Computed values

formula, symmetry, case, functional, remark, result
Ge–Si bond cleavage by aqueous HF₂⁻ in Ge(OSiH₃)₃-SiH₃ (a cluster model of SiGe beneath its native oxide), -, "plus 3 explicit H2O, etchant conc. 1 M, proceeding associatively", ωB97M-V/C-PCM//B3LYP-D4, "this method missed its lab check; the change with temperature is unreliable; B3LYP-D4 and ωB97M-V disagree, so the saddle may be misplaced; ωB97M-V's barriers for Ge and SiGe are far above those from measured etch rates", log10 of the per-bond transition state theory rate in s⁻¹ at 80 °C in 1 M etchant -14.2
aqueous cleavage of the Ge-O bond of Ge(OH)3-OSiH3 (a cluster model of SiGe's oxide) by acetic acid, -, "plus 3 explicit H2O, etchant conc. 1 M, proceeding associatively", LC-ωPBE-D3(BJ)/SMD//B3LYP-D4, this method missed its lab check, largest free energy barrier at 25 °C measured from the reactants or any preceding minimum 55.6 kJ/mol; log10 of the per-bond transition state theory rate in s⁻¹ at 25 °C in 1 M etchant 3.1
one Al atom on a free-standing pristine ZrS₂ monolayer with the octahedral 1T structure, -, -, r²SCAN+rVV10, this method missed its lab check; may not be converged, "depth of the deepest binding site below the free-atom energy (positive if bound) 2.50 eV; energy at the top of the pass-through barrier, relative to the atom far from the sheet 0.38 eV; lowest-energy-site energy with respect to bulk aluminum 1.23 eV; energy of the penetration transition state referenced to bulk Al 4.12 eV"
"MoO₂Cl₂ adsorbed on Si(100)-(2×1) with one OH and one H per dimer, all OH on the same side of the row", -, "coverage 0.85 per nm², reacted: 1 of its O on 1 Si, its Mo on 1 Si, inserted into a surface bond, and in the surface 1 Si-Si bond opened", r²SCAN+rVV10, not checked against measurements; other products may be lower, adsorption energy of the reacted state relative to the gas-phase molecule (negative if exothermic) -1.41 eV
transition state of the gas-phase silylation Ir(acac)(CO)2 + SiHCl3 → Ir(SiCl3)(CO)2 + Hacac, -, "singlet path, step 1 of 2; Hacac: acetylacetone (enol), acac: acetylacetonate", ωB97X-D3(BJ), -, Ir–O separation for the bond that undergoes scission in the reaction 2.05 Å; Mayer bond order for the iridium–oxygen bond that undergoes cleavage in the reaction 0.85; H–Si separation for the bond that undergoes scission in the reaction 1.58 Å; Mayer bond order for the hydrogen–silicon bond that undergoes cleavage in the reaction 0.72; Ir-Si internuclear distance for the bond formed in going from reactants to products 2.49 Å; MBO(Ir–Si) for the bond formed during the reaction 0.52
an isolated pair of neutral Rh and Ag atoms, -, "lowest electronic state found, head-on collision, by centre-of-mass energy", scalar-relativistic LDA, not checked against measurements, distance of closest approach r0 at E = 1000 eV 0.697 Å; distance of closest approach r0 at E = 3000 eV 0.501 Å
gaseous Zr(NH2)3(NMe2), -, name: triamido(dimethylamido)zirconium, ωB97M-V//ωB97X-D3(BJ), more diffuse functions might bind the anion more; the ion is at best metastable, Zr 4d character of the added electron's orbital in the geometry-optimised anion 55 %; Zr 5s character of the added electron's orbital in the geometry-optimised anion 22 %; H 1s character of the added electron's orbital in the geometry-optimised anion 5 %; fraction of the relaxed anion's excess-electron orbital outside the occupied free-atom shells 14 %; RMS radius of the excess-electron orbital in the relaxed anion 2.7 Å
bare Ru(0001), -, "MoCl5 adsorbed on a full inhibitor layer of butanethiol (bound by BuSH → C4H9S* + ½ H2; 5.7 per nm²), 1.57 nm² cell, gas at 10 Pa", transition-state theory on rev-vdW-DF2//r²SCAN+rVV10, "not checked against measurements; each molecule is taken to wait as the bound ion; the adsorbed precursor is ionized, so this holds only at about one per cell; with estimated vibrations", "lg θeq for molecular adsorption at 400 °C, with no reactions considered -3.9"
amorphous oxide with a metal composition of In:Ga:Zn = 10:1:1, -, "O atom (bonded to 4 In; 3.27 Å from the defect) at an O vacancy (charge 0; the missing O was bonded to 4 In; nearest metals In at 1.9 Å, In at 2.1 Å, In at 2.3 Å, In at 2.3 Å and In at 3.4 Å)", LAK on r²SCAN geometries, such values missed their lab check; a learned potential made the glass, nuclear quadrupole coupling constant C_Q of ¹⁷O 1.63 MHz
amorphous Al2O3 with 7.2 OH per nm², -, "reaction HexSH → C6H13S* + H* (by S-H scission; HexSH = hexanethiol), 1.11 nm² cell", rev-vdW-DF2//r²SCAN+rVV10, r2SCAN+rVV10 missed its lab check on barriers; one patch of a glass that a learned potential made; the slab has a lower form, ΔE‡ relative to the separated reactants -0.30 eV
CH₃NCH₂ adsorbate on the silicon-terminated (111) face of TiSi₂ in the C54 structure, -, -, RPBE//rev-vdW-DF2, the same calculation in rev-vdW-DF2 missed its lab check on binding energies, adsorption free energy in the harmonic approximation at 200 °C and 10 Pa 0.63 eV; adsorption free energy in the harmonic approximation at 300 °C and 10 Pa 0.91 eV; adsorption free energy in the harmonic approximation at 400 °C and 10 Pa 1.18 eV
an O vacancy near the interface of amorphous Al2O3 on amorphous InGa3Zn2O8, -, "0.7 Å into the amorphous Al2O3 from interface 1, total charge +1, reaction: H in the O vacancy → the vacancy + H on a nearby anion", HSE06 + transition-state theory with a kT/h prefactor, one path at one site in one model; not checked against measurements, log10 of the zero-point-energy-corrected forward reaction frequency in Hz (s⁻¹) at 125 °C -18.7; log10 of the zero-point-energy-corrected forward reaction frequency in Hz (s⁻¹) at 400 °C -5.6
beta-gallium sesquioxide, No. 12, "vacancy on the Ga sublattice (V_Ga), Ga sublattice position coordinated by 4 O atoms, mean separation 1.84 Å, total spin magnetization 3 μB (charge state +2), 2 μB (charge state +1)", HSE06, "the same atoms are lower as another defect; the spin is unsure; the host also self-traps holes; such barriers missed their lab check, and real ones can be far lower", "hole capture barrier Eb (classical, CCD, initial charge state q = +1) 0.14 eV"
amorphous oxide with a metal composition of In:Ga:Zn = 1:3:6, -, "O atom (neighbours Zn at 1.82 Å (which has 4 O), Zn at 1.89 Å (4 O), Zn at 1.91 Å (4 O); 2.63 Å from the defect) at an O vacancy (charge +2; the missing O was bonded to 1 Ga and 2 Zn; nearest metals Zn at 1.9 Å, Ga at 2.4 Å, Zn at 2.5 Å, Ga at 2.8 Å and Zn at 3.6 Å)", r²SCAN with a full core hole, such values missed their lab check; a learned potential made the glass, O K-edge onset energy relative to that of the same atom in the defect-free cell -1.11 eV; change in oxygen K-edge X-ray absorption centroid energy from that of the same atom without the defect 0.26 eV
cubic PtAl₂ (platinum dialuminide), No. 225, "C1 (fluorite) structure, fully relaxed tensile deformation in the [111] direction", PBEsol, -, Cauchy stress at 1% tensile strain 1.27 GPa; Cauchy stress at 2.5% tensile strain 2.99 GPa; Cauchy stress at 5% tensile strain 5.80 GPa; Cauchy stress at 7.5% tensile strain 8.31 GPa; Cauchy stress at 10% tensile strain 10.3 GPa; Cauchy stress at 12.5% tensile strain 11.8 GPa
monoclinic InGaZnO₄ (indium gallium zinc oxide), No. 10, "vacancy–Al defect pair (V_In–Al_Zn), Ga and Zn ordered in rows, charge -1, spin 1/2, on the In site with 6 O at a mean 2.19 Å, about Cs symmetry, nucleus: Al with 4 O at 1.75 to 1.84 Å, part of the defect, 5.74 Å from the atom with the most spin", HSE06, the isotropic part lacks core polarization, isotropic hyperfine parameter a for ²⁷Al -0.01 MHz; ²⁷Al anisotropic hyperfine constant b (A∥ = a + 2b) 0.10 MHz
"(W, N) co-doped rutile TiO₂ with 1 W replacing Ti and 2 N replacing O in 8 formula units", -, "lowest-energy arrangement identified, zero stress, space group Cm (No. 8), axes of the ideal rutile cell with a ≤ b", r²SCAN+rVV10, not checked against measurements, lattice parameter along the a axis 4.620 Å; lattice constant b 4.620 Å; unit-cell edge length c 2.968 Å; cell volume per formula unit 31.67 Å³; max. cell-angle deviation from 90° 0.7 deg
the reaction AlH(Me-amd)* → AlH* + Me-amd* on Ir(111), -, "Me-amd: N,N'-dimethylacetamidinate", r²SCAN+rVV10//rev-vdW-DF2, this method puts whole depositions too far uphill; a bond is so stretched that an adsorbate may be little more than its pieces, ΔE_rxn (species adsorbed separately) 0.53 eV
gas-phase dissociative electron attachment e⁻ + Si(nBu)Cl2 → Si(nBu)Cl + Cl⁻, -, -, B2GP-PLYP-D3(BJ)//ωB97X-D3(BJ), not checked against measurements, thermochemical threshold at 0 K -0.12 eV
H2S adsorbed on α-quartz SiO2(0001) with 9.7 F per nm², -, "coverage 0.70 per nm², intact", RPA@PBEsol//r²SCAN+rVV10, not checked against measurements, adsorption energy (negative if bound) -0.13 eV
the reaction MoI4* + SiH3* → MoI3* + SiH3I* on Si-terminated Mo3Si(110), -, -, rev-vdW-DF2, this method puts whole depositions too far uphill, ΔE_rxn (species adsorbed separately) -0.64 eV
amorphous HfO₂ surface with an OH density of 6.7 nm⁻², -, "reaction [C5H7O2]* + Ru(EtCp)2 → EtCp* + [C5H7O2]Ru(EtCp)* (Ru(EtCp)2 = bis(ethylcyclopentadienyl)ruthenium) at a full inhibitor layer of acetylacetone (enol) (bound by Hacac + OH* → C5H7O2* + H2O; 3.3 per nm²), less one molecule per cell,, 1.19 nm² surface unit cell", r²SCAN+rVV10, "not checked against measurements; from a constrained structure, not a true saddle; one patch of a glass that a learned potential made", ΔE‡ relative to the separated reactants 4.22 eV
NBN(a) → BN(a) + N(a) on the Mo(110) facet, -, -, rev-vdW-DF2, -, "N-B bond length in the transition state (breaking bond) 2.25 Å; magnitude of the imaginary vibrational wavenumber at the saddle point, slab kept rigid 88 cm-1; net QTAIM charge on the adsorbate in the transition state -2.17 e; ΔE_ZPE‡ for the forward reaction -0.06 eV"
amorphous Ta₂O₅ surface with an OH density of 4.7 nm⁻², -, "reaction AcOH* → AcOH at a full inhibitor layer of acetic acid (bound by AcOH + OH* → C2H3O2* + H2O; 3.9 per nm²), 1.27 nm² surface unit cell", transition-state theory on rev-vdW-DF2//r²SCAN+rVV10, r2SCAN+rVV10 missed its lab check on layers' densities and losses; an unconfirmed saddle; one patch of a glass that a learned potential made; the loss may only thin the layer; the saddle may be that of another motion; the slab has a lower form; with estimated vibrations, "log10 of the site-normalized net reaction rate in s⁻¹ at 150 °C, with competing channels neglected 2.3; log10 of the site-normalized net reaction rate in s⁻¹ at 250 °C, with competing channels neglected 4.4; log10 of the site-normalized net reaction rate in s⁻¹ at 350 °C, with competing channels neglected 5.9; log10 of the site-normalized net reaction rate in s⁻¹ at 450 °C, with competing channels neglected 7.0"